DFT results

We ran rev-vdW-DF2 on the band of the bend of OH bonded to Si (mixed with the Si-O stretch of OH bonded to Si; motion of the slab's own bonds; 2 modes per cell) at the reacting site before the step O-H* + SiMe3(NEt2) → O-SiMe2(NEt2)* + CH4 on α-cristobalite SiO2(101) with 4.9 single silanols per nm² (1.6 nm² cell) (remark: such values missed their lab check in r2SCAN+rVV10) and found that its harmonic wavenumber (intensity-weighted mean) is 976 cm-1.